compound & space group & case & method & remark & energy of substitution [eV] \\
\hline
Zr₄NbC₄ & I4/m & Ti at the Zr position (Ti(Zr)), 1/16 substitution & HSE06 hybrid DFT & - & 0.3 \\
Pt5S2Se3Te5 & P3m1 & Sb substituting for Te (site 4 of 5), 1 in 15 & HSE06+D3(BJ) & - & -0.1 \\
YAgCu & I4mm & Ca at the Y position (Ca(Y)), 1/9 substitution & PET-OMat-S (machine-learned potential) & - & 0.5 \\
AgAlTe2 & I-42d & Be substituting for Ag, 1 in 10 & mBEEF & doubtful: it includes the strain energy of another functional's geometry & 1.6 \\
Ba₃Al₅ & P6₃/mmc & In at the Al position (In(Al)) (3-fold site), 1/20 substitution & MS-B86bl & doubtful: it includes the strain energy of another functional's geometry & -0.4 \\
CoAuSn6 & R-3 & Al substituting for Co, 1 in 4 & r2SCAN-L & doubtful: it includes the strain energy of another functional's geometry & 0.5 \\
Hf₂V₃Pt & R-3m & Zn at the Pt position (Zn(Pt)), 1/4 substitution & optB88-vdW & doubtful: it includes the strain energy of another functional's geometry & 2.4 \\
Cu₂MnSiSe₄ & I-42m & Sb at the Si position (Sb(Si)), 1/4 substitution & DFT (PBEsol) & - & 1.2 \\
Si₁₁C₃ & Cm & As at the Si position (As(Si)) (site 7 of 11), 1/33 substitution & MACE-MPA-0 (machine-learned potential) & - & -0.1 \\
HfZr₂TiSe₈ & P3m1 & P at the Se position (P(Se)) (site 7 of 8), 1/32 substitution & PET-MAD-S 1.6+D3(BJ) (machine-learned potential) & - & 2.0 \\
wurtzite magnesium selenide & P6₃mc & P at the Se position (P(Se)), 1/24 substitution & PET-OMat-S (machine-learned potential) & - & 2.1 \\
Ti3AuC & Pm-3m & Hf substituting for Ti, 1 in 21 & r2SCAN meta-GGA & - & 0.2 \\